Simulation summary

Calculations on a top Al atom (originally bonded to 3 O and 3 F) carrying 3 dmae (the surface has 3 F fewer; dmae = 2-dimethylaminoethoxide) on fluorinated α-Al2O3(0001) with 15.3 F/nm² (1.37 nm² cell) with r²SCAN+rVV10 (remark: a state may be metastable; crowded by its periodic images) yield a QTAIM charge of the Al atom of 2.60 e, a Σq_Bader over the ligands of -2.48 e, an outward movement of the Al atom of 0.12 Å, a minimum Al-surface bond length of 1.97 Å and a remaining surface coordination of the Al atom, ligands excluded of 3.